Compound  Symmetry  System  Functional  Remark  Result
Ag12Sn3Au  Fmm2  -  DFT (r2SCAN)  -  volume 18.4 Å³/atom
RbLiPtF₆  P312  -  TASK  doubtful  hole mass (harmonic mean over directions) 8.279 m_e
RuCo₄Ag₃  Pmmm  -  DFT (r2SCAN)  doubtful: it includes the strain energy of another functional's geometry  formation energy 0.40 eV/atom
Y₂PdMn₃Sn₄  P4̄m2  -  PET-OMat-S (machine-learned potential)  -  elastic constant C44 13.98 GPa; Poisson's ratio (Hill average) 0.394; longitudinal speed of sound in a polycrystal 3.405 km/s; transverse speed of sound in a polycrystal 1.426 km/s; elastic Debye temperature 171.4 K
Mg₄Nb₂O₉  P6₃/m  -  SevenNet-l3i5 (machine-learned potential)  -  lowest optical phonon at the zone centre (negative if imaginary) -131.4 cm⁻¹
Ni₂Cu₄Al₉  P3̄m1  -  DFT (r2SCAN)  -  volume 14.1 Å³/atom
LaLuMn₂Al₆  Fm3̄m  -  mBEEF  -  volume 18.4 Å³/atom
GaIn5N3Sb3  Pmm2  -  DFT-PBEsol  -  volume 21.3 Å³/atom
BaTiO3  Amm2  +4.5% shear strain between [010] and [100]  PET-OMat-S (machine-learned potential)  -  energy relative to the unstrained cell 9.095 meV/atom; shear stress 4.797 GPa
InAu₂Al₂P₅  C222₁  -  optPBE-vdW  -  density of states within about 0.4 eV of the Fermi level 0.400 states/eV per atom
CrCo₈  I4/mmm  +1.6% uniaxial strain along [100]  SevenNet-0 (machine-learned potential)  -  volume 10.7 Å³/atom
strontium peroxide  I4/mmm  at 6 GPa  MVS  -  computed band gap 3.35 eV